First-principles data

Ir3InS6 in I41/amd | r2SCAN+rVV10 | density 7.51 g/cm³ | energy above competing phases 45 meV/atom | cohesive energy 4.90 eV/atom
iron(III) niobate (FeNbO4) in Pbcn | r2SCAN+U | density 5.32 g/cm³
ordered W0.5Mo0.5O3 in P1 | r2SCAN+U | density 5.86 g/cm³ | energy above competing phases 3 meV/atom
Nb3Ta10HfC7 in P3 | r²SCAN | density 13.26 g/cm³ | energy above competing phases 13 meV/atom | cohesive energy 8.22 eV/atom | states at Fermi level 0.16 per eV per atom
Sn4GaDy3 in P-6 | r²SCAN | density 8.42 g/cm³ | energy above competing phases 50 meV/atom | states at Fermi level 0.25 per eV per atom
AgSbSe in Pnma | r2SCAN+rVV10 | density 5.92 g/cm³ | energy above competing phases 70 meV/atom | cohesive energy 2.98 eV/atom
NiLa3O in Pnma | r²SCAN | density 6.95 g/cm³ | energy above competing phases 11 meV/atom | cohesive energy 5.21 eV/atom | states at Fermi level 0.63 per eV per atom
alpha-V2O5 in Pmmn | r2SCAN+U+rVV10 | density 3.49 g/cm³; vs expt.: density 3.357 g/cm³